First-principles data

Compound, System, Functional, Remark, Result
a-SiO2 after densification, "reaction Si-O + NH3 → Si-NH2 + H-O of one molecule with one Si-O bond, at one 1.62 Å bond picked as typical, with the attacked Si bonded to 4 O, and the leaving O to 2 Si at an angle of 125° to the bond", r²SCAN on r²SCAN+rVV10 geometries, "barely checked against measurements; the glass is a bond-switching model; other bonds change too; probably about 0.2 eV too low, to judge by coupled cluster on molecules; includes the molecule's move from another atom, where it may react more easily; a higher saddle may lie on the way", activation barrier (from the molecule's lowest state beside the bond) 1.55 eV
hydrogen-passivated Ge(100)-2×1 surface with one hydrogen atom on each dimer atom, "etch step (*Ge)2(*GeH)GeBr + HF(g) → (*Ge)2GeBrF + *GeH2 (HF breaking the Ge-Ge dimer bond), 1.28 nm² cell", r²SCAN+rVV10, this method missed its lab check on barriers, activation barrier (from the adsorbed state) 1.57 eV; transition-state energy (relative to the separated reactants) 1.20 eV; reverse barrier 1.59 eV
hydrogen-passivated Si(100)-2×1 surface with one hydrogen atom on each dimer atom, "etch step (*Si)2(*SiH)SiF + HF(g) + H2O(g) → (*Si)(*SiH)SiF2 + *SiH + H2O(g) (HF breaking the Si-Si back bond, with H2O as the proton's relay; doped with P; P in place of a subsurface Si, two bonds from the site), 1.18 nm² cell", rev-vdW-DF2//r²SCAN+rVV10, "r2SCAN+rVV10 missed its lab check on barriers; a state is metallic, and so sensitive to the k-mesh; for very heavy doping, and the dopant's effect is uncertain by about 0.1 eV", activation barrier (from the adsorbed state) 1.20 eV; transition-state energy (relative to the separated reactants) 0.33 eV
(0001)-oriented β-Si3N4 covered by NH2 and NH species at respective areal densities of 6.0 and 6.0 per nm², "etch step (*N)2(*NH)Si(SH) + HF(g) + H2O(g) → (*N)2SiF(SH) + *NH2 + H2O(g) (HF breaking the Si-N back bond (to *NH), with H2O as the proton's relay), 1.50 nm² cell", RPBE//r²SCAN+rVV10, r2SCAN+rVV10 missed its lab check on barriers; a higher saddle may lie on the way; a proton is already shared or passed in the adsorbed state; the path runs on past a lower adduct, "activation barrier (from the adsorbed state) 2.49 eV; overall barrier (largest rise from any state to a later one, desorption included) 2.49 eV"